Calculated properties

formula & space group & functional & atomic volume [Å³/atom] \\
\hline
Ge2As2Te5 & P-3m1 & vdW-DF3-opt2 & 27.4 \\
AuTiS2 & R-3m & r²SCAN+rVV10 & 18.5 \\
triclinic Li$_{7}$Mn$_{9}$Rh$_{7}$O$_{32}$ & P1 & r²SCAN+U & 10.4 \\
HfRhAg2O5 & P1 & r²SCAN & 12.8 \\
RbCeHgO3 & P-1 & r²SCAN & 19.8 \\
RhVS3 & Pnma & r²SCAN+rVV10 & 16.1 \\
orthorhombic RuO(NO$_{3}$)$_{2}$ & Immm & r²SCAN+rVV10 & 13.7 \\
trigonal Nb$_{4}$Mn$_{6}$NiBe & P$\bar{3}$m1 & r²SCAN & 14.0 \\
Mn2Sc2S5 & P2/c & r²SCAN+rVV10 & 21.2 \\
triclinic PtSi$_{2}$O$_{6}$ & P$\bar{1}$ & r²SCAN & 13.7 \\
cubic Sc$_{2}$GeSe$_{4}$ & Fd$\bar{3}$m & r²SCAN+rVV10 & 25.5 \\
monoclinic InGe$_{3}$N$_{3}$ & Pm & r²SCAN & 15.5 \\
MnVO$_{3}$-II & - & r²SCAN & 9.8 \\
cubic Cs$_{6}$BaCl$_{8}$ & Fm$\bar{3}$m & r²SCAN & 45.5 \\
trigonal Ge$_{3}$WN$_{4}$ & P3m1 & r²SCAN & 13.2 \\
rhombohedral Li$_{5}$Rh$_{3}$O$_{8}$ & R$\bar{3}$m & r²SCAN & 9.1 \\